First-principles data

Calculations on a B_Si center in beta-silicon nitride (charge q = 0, spin moment 1 μB, n_def = 1×10²⁰ cm⁻³, orientationally averaged) with PBEsol (partly with r2SCAN force constants) + T-matrix and Boltzmann transport (remark: the same calculation in r2SCAN missed its lab check; leaves out scattering by the defect's spin or reorientation; this method makes the pure crystal's conductivity far too high; a defect's relative effect may be much too large; sensitive to a small gap between the defect's levels) yield a reduction in lattice thermal conductivity at 300 K of 26 %.

Calculations on interstitial Ti in cubic BAs [F-43m] (charge +1, 3 unpaired electrons, no free-carrier scattering, 1e20 defects/cm³) with r2SCAN + T-matrix and Boltzmann transport (remark: this method missed its lab check on dopants that give free carriers; leaves out scattering by the defect's spin or reorientation) yield a reduction in lattice thermal conductivity at 300 K of 91 % and a thermal resistivity increment ΔW (300 K) of 7.1 m K/kW.

With HSE06 (partly with r2SCAN force constants) + T-matrix and Boltzmann transport, we obtain for an Ag_In center in ZnInGaO4 (indium gallium zinc oxide) [R3m] (direction-averaged, ordered cell, neutral charge state with 2 unpaired electrons, n_def = 1×10^20 cm^-3) (remark: the same calculation in r2SCAN missed its lab check; leaves out scattering by the defect's spin or reorientation; the change in the bonds probably reaches beyond the atoms calculated; the real, disordered material conducts heat much less well; probably a little high, from the phonon mesh) a reduction in lattice thermal conductivity at 300 K of 5.2 % and a thermal resistivity increment ΔW (300 K) of 2.2 m K/kW.

With r2SCAN + T-matrix and Boltzmann transport, we obtain for a Fe_Hf center in baddeleyite-type hafnia (defect conc. 1E20/cm3, q = -2, 4 unpaired e⁻, directional avg., excl. free-carrier scattering) (remark: this method missed its lab check on dopants that give free carriers; the defect's scattering is probably a little low; leaves out scattering by the defect's spin or reorientation; the host's anharmonic force constants fit less well than usual) a reduction in lattice thermal conductivity at 300 K of 14 % and a thermal resistivity increment ΔW (300 K) of 13 m K/kW.

With HSE06 (partly with r2SCAN force constants) + T-matrix and Boltzmann transport, we obtain for substitutional vanadium on the C site in 3C-silicon carbide (q = +1, spin moment 2 μB, V relaxed off-site into an interstitial-vacancy-like configuration, defect density 1e20 cm⁻³, without phonon-carrier scattering) (remark: the same calculation in r2SCAN missed its lab check on dopants that give free carriers; the defect's scattering is probably a little low; leaves out scattering by the defect's spin or reorientation; may not be converged in the phonon mesh) a reduction in lattice thermal conductivity at 300 K of 71 % and a thermal resistivity increment ΔW (300 K) of 4.5 m K/kW.

With HSE06 (partly with r2SCAN force constants) + T-matrix and Boltzmann transport, we obtain for a W_Ga center in alpha-gallium(III) oxide (+3 charge state, 1 × 10²⁰ defects per cm³, excluding scattering by free carriers, isotropic average) (remark: the same calculation in r2SCAN missed its lab check on dopants that give free carriers; the defect's scattering is probably a little low) a reduction in lattice thermal conductivity at 300 K of 23 % and a thermal resistivity increment ΔW (300 K) of 21 m K/kW.

With HSE06 (partly with r2SCAN force constants) + T-matrix and Boltzmann transport, we obtain for a bromine-for-arsenic substitution in zinc-blende InAs [#216] (q = +2, defect density 1×10²⁰ cm⁻³, without phonon-carrier scattering) (remark: the same calculation in r2SCAN missed its lab check on dopants that give free carriers; the defect's scattering is probably a little low) a reduction in lattice thermal conductivity at 300 K of 50 % and a thermal resistivity increment ΔW (300 K) of 37 m K/kW.

With HSE06 (partly with r2SCAN force constants) + T-matrix and Boltzmann transport, we obtain for a La_Al center in B3 aluminum phosphide (neutral charge state, defect density 1×10²⁰ cm⁻³) (remark: the same calculation in r2SCAN missed its lab check; from a small supercell, whose images affect the defect strongly) a reduction in lattice thermal conductivity at 300 K of 64 % and a thermal resistivity increment ΔW (300 K) of 17 m K/kW.

Calculations on Ag on Al's site in wurtzite AlN [P63mc] (charge +1, 3 unpaired electrons, no free-carrier scattering, 1e20 defects/cm³, averaged over directions) with r2SCAN + T-matrix and Boltzmann transport (remark: this method missed its lab check on dopants that give free carriers; the defect's scattering is probably a little low; leaves out scattering by the defect's spin or reorientation) yield a reduction in lattice thermal conductivity at 300 K of 65 % and a thermal resistivity increment ΔW (300 K) of 5.3 m K/kW.

Calculations on C on O's site in alpha-Al2O3 [R-3c] (neutral, 2 unpaired electrons, 1e20 defects/cm³, averaged over directions) with HSE06 (partly with r2SCAN force constants) + T-matrix and Boltzmann transport (remark: the same calculation in r2SCAN missed its lab check; leaves out scattering by the defect's spin or reorientation) yield a reduction in lattice thermal conductivity at 300 K of 6.1 % and a thermal resistivity increment ΔW (300 K) of 1.7 m K/kW.

With r2SCAN + T-matrix and Boltzmann transport, we obtain for a Ta_In center in InN (indium nitride) (+2 charge state, 1 × 10²⁰ defects per cm³, excluding scattering by free carriers, isotropic average) (remark: this method missed its lab check on dopants that give free carriers; the defect's scattering is probably a little low) a reduction in lattice thermal conductivity at 300 K of 40 % and a thermal resistivity increment ΔW (300 K) of 5.7 m K/kW.

Calculations on an Al_i center in GaP (gallium phosphide) (charge +1, defect conc. 1E20 cm-3, w/o free-carrier scattering) with r2SCAN + T-matrix and Boltzmann transport (remark: this method missed its lab check on dopants that give free carriers; the defect's scattering is probably a little low; may not be converged in the phonon mesh) yield a reduction in lattice thermal conductivity at 300 K of 68 % and a thermal resistivity increment ΔW (300 K) of 21 m K/kW.

Calculations on a Pb_Ga center in GaN (gallium nitride) (-1 charge state, 1 × 10²⁰ defects per cm³, excluding scattering by free carriers, isotropic average) with r2SCAN + T-matrix and Boltzmann transport (remark: this method missed its lab check on dopants that give free carriers; the defect's scattering is probably a little low) yield a reduction in lattice thermal conductivity at 300 K of 69 % and a thermal resistivity increment ΔW (300 K) of 9.2 m K/kW.

With r2SCAN + T-matrix and Boltzmann transport, we obtain for interstitial Cr in diamond-cubic Ge [Fd-3m] (charge +1, 5 unpaired electrons, no free-carrier scattering, 1e20 defects/cm³) (remark: this method missed its lab check on dopants that give free carriers; leaves out scattering by the defect's spin or reorientation) a reduction in lattice thermal conductivity at 300 K of 37 % and a thermal resistivity increment ΔW (300 K) of 9.6 m K/kW.

With PBEsol (partly with r2SCAN force constants) + T-matrix and Boltzmann transport, we obtain for a W_Ge center in zinc blende Ge0.5Si0.5 [F-43m] (ordered model, q = -2, n_def = 1×10²⁰ cm⁻³, without phonon-carrier scattering) (remark: the same calculation in r2SCAN missed its lab check on dopants that give free carriers; from a small supercell, whose images affect the defect strongly; the real, disordered material conducts heat much less well) a reduction in lattice thermal conductivity at 300 K of 65 % and a thermal resistivity increment ΔW (300 K) of 17 m K/kW.

Calculations on a Fe_C center in C (carbon) [Fd-3m] (q = +1, S = 1/2, n_def = 1 × 10²⁰ cm⁻³, no scattering by free electrons or holes) with r2SCAN + T-matrix and Boltzmann transport (remark: this method missed its lab check on dopants that give free carriers; leaves out scattering by the defect's spin or reorientation) yield a reduction in lattice thermal conductivity at 300 K of 74 % and a thermal resistivity increment ΔW (300 K) of 1.2 m K/kW.